ZnInGaO4 (R3m), Ir on In's site / DD-RSH-CAM (remark: spin-orbit coupling matters here, and is left out; less sure for a partly filled d or f shell; the carriers may be the host's own; a charge may not be stable; the host's gap may be too wide) / ε(+2/+4) − Ev: 0.87 eV / Ec − ε(+2/+4): 3.60 eV
diamond-cubic Ge (Fd-3m), substitutional Ru, energetically preferred configuration in each charge state / r²SCAN (remark: one charge would lose its carrier to a band) / ε(-1/0) − Ev: 0.62 eV / pressure coefficient of ε(0/-1) − EV: 20 meV/GPa / pressure dependence of the (0/-1) level depth below EC, d(EC − ET)/dP: 26 meV/GPa
diamond cubic Si (Fd-3m), C on Si's site next to Zn on Si's site, net spin 1 μB at charge -1 and 0 μB at charge -2 / DD-r2SCAN / ε(-2/-1) − Ev: 0.66 eV / Ec − ε(-2/-1): 0.49 eV
alpha-GaN, Ta in an interstitial position, energetically preferred configuration in each charge state / DD-r2SCAN (remark: the same atoms are lower as another defect; not checked against measurements) / ε(+2/+3) − Ev: 2.39 eV / pressure coefficient of ε(+3/+2) − EV: 0 meV/GPa / pressure dependence of the (+3/+2) level depth below EC, d(EC − ET)/dP: 38 meV/GPa
wurtzite CdS (P63mc), Cr on Cd's site / DD-RSH-CAM (remark: less sure for a partly filled d or f shell; this method missed its lab check) / ε(0/+1) − Ev: 0.80 eV / Ec − ε(0/+1): 2.01 eV [experiment: CdS (P63mc): defect level above the valence band 1.47 eV (for Cr, donor (0/+), substitutional on cation site)]
adatom of H on the Se face on free-standing monolayer MoSSe (Janus 2H) / dielectric-dependent range-separated hybrid r2SCAN (remark: the same atoms are lower as another defect; such values missed their lab check) / ε(0/+1) − Ev: 1.10 eV / Ec − ε(0/+1): 1.49 eV / vacuum-referenced (+1/0) charge transition level: -5.23 eV / ε(-1/0) − Ev: 2.06 eV / Ec − ε(-1/0): 0.54 eV / vacuum-referenced (0/-1) charge transition level: -4.28 eV
monoclinic HfO2 (P21/c), Mo on Hf's site, net spin 0 μB at charge +2 and 1 μB at charge +1 / DD-r2SCAN / ε(+1/+2) − Ev: 2.23 eV / Ec − ε(+1/+2): 4.36 eV
scandium interstitial in amorphous Al2O3, averaged over the lowest-energy site in each cell / HSE06 on r2SCAN geometries (remark: not checked against measurements; a learned potential made the glass; charge or spin leaves the guest in some cells) / ε(+1/+3) − Ev: 4.11 eV